DFT results

Crystal, Space group, Functional, Remark, Energy of mixing from V2Co and Zr2Co in the I4/mcm structure [meV/atom]
ZrVCo intermetallic, No. 74, MS1, doubtful: the cell and its end members may not have kept one structure, -50.84
Zr3VCo2 intermetallic, No. 42, GGA-PBEsol, doubtful: the cell and its end members may not have kept one structure, 87.11
ZrV3Co2 intermetallic, No. 42, TPSS, doubtful: it includes the strain energy of another functional's geometry, 79.39